Simulation summary

- CaFeO2Cl (C2/m), neutral Fe vacancy, 30-atom cell, from the pure elements: r²SCAN (remark: not the ground state) formation energy 4.43 eV